DFT results

Within r2SCAN+rVV10, orthorhombic MgSnAsP [#24] is found to have a rms displacement at 298 K (Mg, a) of 0.115 Å, a rms displacement at 298 K (Mg, b) of 0.115 Å, a rms displacement at 298 K (Mg, c) of 0.120 Å, a rms displacement at 298 K (Sn, a) of 0.103 Å, a rms displacement at 298 K (Sn, b) of 0.100 Å and a rms displacement at 298 K (Sn, c) of 0.096 Å.
Within r2SCAN+rVV10, tetragonal Ag2MgGeSe4 [#82] is found to have a rms displacement at 298 K (Se, c) of 0.157 Å and a rms displacement at 298 K (Se, perpendicular to c) of 0.140 Å.